First-principles data

- fcc Cu Σ11 (332)[1-10] symmetric tilt grain boundary containing N solute, 1 solute atom per 1.20 nm²: r2SCAN (remark: this method missed its lab check) lowest segregation energy, referenced to an interstitial site in bulk Cu (negative values favour segregation) -0.72 eV
- surface-bound B atom on a slab of NiAl(110) with Al and Ni in the top layer, B at 1.4 at./nm², strongest binding site: rev-vdW-DF2 B height above the topmost atoms of the clean surface 0.51 Å, distance between B and the closest Ni atom 1.86 Å, distance between B and the closest Al atom 2.16 Å, Bader effective charge of B -1.10 e
- amorphous 3:2:1 indium-gallium-zinc oxide, O atom (bonded to 2 In and 1 Ga; 3.06 Å from the defect) at interstitial H (charge -1; as a hydroxyl; nearest metals Zn at 2.6 Å, Ga at 2.6 Å, In at 2.8 Å, Ga at 2.9 Å and Zn at 3.3 Å): r2SCAN (remark: not checked against measurements; a learned potential made the glass; metals trap two of the electrons, and in HSE06 such forms are almost never as stable as charge +1; includes a lasting rearrangement of the glass; without the cell's charged background, about 0.2 eV higher per unit of positive charge; with the core hole its sign may differ) O 1s binding energy shift in the initial-state approximation, relative to the O mean in the pristine film -0.55 eV, initial-state oxygen 1s core-electron binding energy minus that of the same atom without the defect -0.21 eV
- hexafluoroacetylacetone (enol) adsorbed on bare monoclinic HfO2(-111), molecularly adsorbed at 0.76 per nm²: r²SCAN+rVV10 (remark: not checked against measurements; at best metastable, as a reacted form is lower in r2SCAN+rVV10) electronic adsorption energy ΔE_ads, exothermic negative -2.56 eV
- gas-phase dissociation In(OEt) → In + OEt: CCSD(T)//ωB97X-D3(BJ) (remark: not checked against measurements; a structure keeps a stray imaginary mode) bond dissociation energy D_0 3.47 eV
- pair of neutral O and Se atoms in vacuum, lowest-energy electronic solution found, vs. two non-interacting atoms: scalar-relativistic Hartree-Fock (remark: not checked against measurements) two-body interaction energy at 0.15 Å separation 9135.2 eV, two-body interaction energy at 0.2 Å separation 5244.1 eV, two-body interaction energy at 0.25 Å separation 3363.9 eV, two-body interaction energy at 0.3 Å separation 2253.8 eV, two-body interaction energy at 0.35 Å separation 1530.5 eV, two-body interaction energy at 0.4 Å separation 1069.0 eV
- hydroxylated monoclinic ZrO2(-111), with 4.5 bridging OH per nm², tetrakis(dimethylamido)hafnium adsorbed on a full inhibitor layer of aniline (bound by aniline + OH* → C6H6N* + H2O; 2.3 per nm²), less one molecule per cell,, 1.33 nm² cell: rev-vdW-DF2//r²SCAN+rVV10 (remark: not checked against measurements) molecular adsorption energy (negative if bound) -0.91 eV
- one Pd atom on free-standing monolayer 1H-MoTe2 with two Te vacancies, one in each face and as close as they can be: rev-vdW-DF2 on r²SCAN+rVV10 geometries (remark: the same calculation in r2SCAN+rVV10 missed its lab check) binding energy at the global-minimum site with respect to the free atom, positive if bound 3.96 eV, ΔETS for atom permeation, referenced to the gas-phase atom -2.68 eV, energy at the most stable site relative to an adatom on the pristine sheet -1.43 eV, energy at the through-sheet saddle point with respect to an adatom on the defect-free sheet -0.15 eV
- amorphous 2:1:2 indium-gallium-zinc oxide, O atom (bonded to 3 In and 1 Zn; 3.03 Å from the defect) at an O vacancy (charge 0; the missing O was bonded to 2 Ga and 1 Zn; nearest metals Ga at 1.4 Å, Ga at 1.7 Å, Zn at 2.0 Å, Zn at 3.0 Å and In at 3.2 Å): LAK on r²SCAN geometries (remark: such values missed their lab check; a learned potential made the glass) electric quadrupole coupling constant C_Q of the O-17 nucleus 3.44 MHz
- nickel vacancy at the silicon-terminated (101) face of NiSi in the MnP structure, surface atoms displaced to the lowest-energy structure found in the as-cut cell: r²SCAN + transition-state theory with r²SCAN vibrations (remark: this method missed its lab check on pure metals' adatoms; a lower path may exist; may depend on the cell's size; this form of the face wouldn't be stable in equilibrium) log10[Dd (cm²/s)] across [010] at T = 300 °C -21.1
- pair of neutral Cr and Re atoms in vacuum, lowest-energy electronic solution found, vs. two non-interacting atoms: scalar-relativistic ωB97M-V (remark: not checked against measurements) two-body interaction energy at 0.3 Å separation 9955.4 eV, two-body interaction energy at 0.35 Å separation 6627.1 eV, two-body interaction energy at 0.4 Å separation 4503.0 eV, two-body interaction energy at 0.45 Å separation 3137.7 eV, two-body interaction energy at 0.5 Å separation 2247.7 eV, two-body interaction energy at 0.6 Å separation 1220.5 eV
- cubic Y2O3 (Ia-3), H migration by the interstitial mechanism, path: the lowest for long-range travel, charge +1: HSE06 (remark: not checked against measurements) ΔP_min, lowest principal value of the transition-state elastic dipole tensor less the orientational average of the ground-state one (P > 0 for expansion) -4.1 eV, middle eigenvalue of ΔP = P_saddle − ⟨P_ground state⟩, with ⟨ ⟩ the average over orientations (positive for lattice expansion) -0.5 eV, maximum eigenvalue of the elastic dipole difference P_saddle − ⟨Pgs⟩, with ⟨ ⟩ the average over orientations (positive = expansive) 6.5 eV
- gaseous RhOCl, name: chlorooxorhodium: r²SCAN-D4//ωB97X-D3(BJ) (remark: the singlet is spin-contaminated, so the true gap is probably about twice this) relative electronic energy of the singlet (triplet = 0) 0.19 eV
- aluminum (No. 225), substitutional Sn on the Al site at the 1/2⟨110⟩ 60° dislocation, b = 1/2⟨110⟩, line direction ⟨110⟩, slip plane (111), defect spacing of 8.5 Å along the line: PBEsol shortest bond length of Sn at the dislocation core 2.86 Å, q_Löwdin(Sn) at the dislocation core 0.16 e, lowest-energy site to core center distance 2.8 Å, excess Voronoi volume of the lowest-energy site, evaluated in the undecorated dislocation core 8.2 %
- sapphire (aluminum oxide), vanadium atom occupying an Al lattice site: r²SCAN with HSE06 band edges (remark: such peaks were too low in GaN; this method missed its lab check on levels) emission maximum assuming radiative electron capture by a center of charge +1 3.91 eV
- clean tungsten (110) surface, reaction WCl5 → WCl4* + Cl* at a full inhibitor layer of (dimethylamino)trimethylsilane (bound by SiMe3(NMe2) → SiC5H14N* + ½ H2; 2.0 per nm²), at a gas pressure of 10 Pa, in a 1.48 nm² simulation cell: transition-state theory on rev-vdW-DF2//r²SCAN+rVV10 (remark: not checked against measurements; from a constrained structure, not a true saddle; the inhibitors move aside, over an unknown barrier; with estimated vibrations) activation energy for reaction out of the adsorbed state from the Arrhenius equation at 400 °C 0.49 eV, common logarithm of the forward reaction rate coefficient (per second, from the adsorbed state) at 400 °C 9.6, log10 of the forward turnover frequency in s⁻¹ at 400 °C, neglecting the reverse reaction 4.0
- Al(CH3CH(CH2)CH3)3* on Al-terminated Al3Ta(110): detailed balance with unit sticking on rev-vdW-DF2 (remark: this method missed its lab check on binding energies; some starts fell apart, so it may be short-lived) lg(k_des/s⁻¹) at T = 200 °C 6.9, lg(k_des/s⁻¹) at T = 300 °C 9.0, lg(k_des/s⁻¹) at T = 400 °C 10.5
- P2 on the γ-TiAl(110) surface terminated by Al: optB88-vdW//rev-vdW-DF2 (remark: the same calculation in rev-vdW-DF2 missed its lab check) E_f (vs. PH3(g), H2(g)) -3.10 eV
- adsorbate-free Ru(0001), intact adsorbed MeSO3H, θ = 0.99 nm⁻²: r²SCAN on r²SCAN+rVV10 geometries (remark: at best metastable, as a reacted form is lower) post-adsorption work function φ 3.48 eV
- amorphous Si3N4 surface with 4.3 NH2 nm⁻² and 4.3 NH nm⁻², bis(ethylbenzene)molybdenum adsorbed on a full inhibitor layer of butanal (bound by butanal → C4H8O*; 0.9 per nm²), 1.16 nm² supercell: rev-vdW-DF2//r²SCAN+rVV10 (remark: not checked against measurements; crowded by its periodic images; one patch of a glass that a learned potential made; the slab has a lower form) molecular adsorption energy (negative if bound) -0.94 eV
- clean Ge(001)-2×1 at an in-plane strain of +1.5%, reaction BH3(g) → BH2* + H* (dissociative adsorption) at the two atoms of one dimer (bare Ge and bare Ge), 2.64 nm² surface cell: RPBE//r²SCAN+rVV10 (remark: r2SCAN+rVV10 missed its lab check on barriers; other bonds change too) reverse reaction barrier 0.19 eV
- D019 Al3Y(0001) with a flat, clean surface, cell cross-section parallel to the surface: 137 Å²: PBEsol + Boltzmann transport (remark: the same calculation in r2SCAN missed its lab check on pure metals) 1 − p, with p the Fuchs specularity parameter (0 for specular reflection) 0.335, one surface's contribution to (ρ − ρ0)d in a thick film 20.40 μΩ cm nm, drift-momentum loss fraction 1 − p on electron scattering, as calculated before relaxation (specular = 0) 0.331, (ρ_film − ρ0)·t/2 for a thick film with two identical, totally diffuse surfaces 60.94 μΩ cm nm
- clean C54-TiSi2(001) slab, reacted CoCp(CO)2 (split into C5H5Co (on Si and Ti), CO (on Ti) and CO (on Si and Ti)), θ = 0.64 nm⁻²: r²SCAN on r²SCAN+rVV10 geometries (remark: the thin slab distorts; the surface is metastable, as it has a lower form; other products may be lower) post-adsorption work function φ 4.06 eV
- amorphous InGaZnO4 with 6.9 OH/nm², reaction [C4H9S]* + MoO2Cl2 → Cl* + [C4H9S]MoO2Cl at a full inhibitor layer of butanethiol (bound by BuSH + OH* → C4H9S* + H2O; 5.2 per nm²), at a gas pressure of 10 Pa, in a 1.16 nm² simulation cell: transition-state theory on optB88-vdW//r²SCAN+rVV10 (remark: not checked against measurements; from a constrained structure, not a true saddle; one patch of a glass that a learned potential made; the slab has a lower form; the top may be a constrained point on the way into the layer; with estimated vibrations) activation energy for reaction out of the adsorbed state from the Arrhenius equation at 400 °C 0.47 eV, common logarithm of the forward reaction rate coefficient (per second, from the adsorbed state) at 400 °C 8.7, log10 of the reverse rate constant in s⁻¹ at 400 °C 8.2, log10 of the reaction probability at 400 °C -4.8
- amorphous SiO2 with 4.1 OH/nm², reaction MoF6 → MoF5* + F* at a full inhibitor layer of acetylacetone (enol) (bound by Hacac → C5H7O2* + H*; 0.7 per nm²), at a gas pressure of 10 Pa, in a 1.45 nm² simulation cell: transition-state theory on rev-vdW-DF2//r²SCAN+rVV10 (remark: not checked against measurements; from a constrained structure, not a true saddle; one patch of a glass that a learned potential made; the slab has a lower form; with estimated vibrations) common logarithm of the forward reaction rate coefficient (per second, from the adsorbed state) at 400 °C 4.9
- an isolated pair of neutral Sr and Tl atoms, lowest electronic state found, classical scattering by the repulsive part of the potential, by centre-of-mass energy: scalar-relativistic ωB97M-V (remark: not checked against measurements) diffusion cross section at 100 eV 5.65 Å², diffusion cross section at 300 eV 3.54 Å², diffusion cross section at 1000 eV 2.02 Å², diffusion cross section at 3000 eV 1.11 Å²
- F_O in amorphous Ga-Zn oxide (Ga:Zn = 1:1), fourfold O site in the pristine host, with Ga at 1.89 Å and Zn at 1.94, 1.97 and 2.05 Å: r2SCAN (remark: a learned potential made the glass; not checked against measurements; one site in one model; includes a lasting rearrangement of the glass) energy of reaction of ½F2 with the oxygen vacancy of charge 0 to give a filled site of charge +1 (Fermi level at the bottom of the conduction band, negative if energetically favourable) -4.05 eV, energy of reaction of ½F2 with the oxygen vacancy of charge +2 to give a filled site of charge +1 (Fermi level at the bottom of the conduction band, negative if energetically favourable) -5.31 eV
- [InF5(H2O)]2− in water, octahedral structure, 2S + 1 = 1: ωB97M-V/SMD//B3LYP-D4 with 12 explicit outer waters total IAO charge on the outer water molecules -0.39 e
- gaseous Mo(OSiH2OSiH2OSiH2OSiH2Cl)Cl4: ωB97X-D3(BJ) electric dipole magnitude 2.40 D
- AlH3(N(CH3)3) adsorbed on Ir(111) precovered with 11.6 Al per nm², surface cell area 1.03 nm²: r²SCAN+rVV10//rev-vdW-DF2 (remark: the same calculation in rev-vdW-DF2 missed its lab check on clean surfaces; the surface itself rearranges; an adsorbed state may be short-lived; it may split as it lands; the search may have missed a lower arrangement of the layer) shift in adsorption energy vs. the clean surface (positive if weaker) 3.62 eV
- Br2 adsorbed on Si(100)-(2×1), with one Cl on each dimer atom, coverage 0.85 per nm², intact: HSE06-D3//r²SCAN+rVV10 (remark: not checked against measurements) electronic adsorption energy ΔE_ads, exothermic negative -0.25 eV
- Cu2Cd Laves phase (No. 194), r2SCAN-relaxed structure: HSE06 + Boltzmann transport with a constant relaxation time (remark: the same calculation in r2SCAN missed its lab check on Hall coefficients for a constant mean free path) ordinary low-field Hall coefficient RH for B ∥ a at 295 K (negative for electrons) -2.28 ×10⁻¹⁰ m³/C, low-field ordinary Hall coefficient RH at 295 K for B ∥ c -1.91 ×10⁻¹⁰ m³/C, ordinary ⟨RH⟩ (295 K, B → 0, orientation average) -2.16 ×10⁻¹⁰ m³/C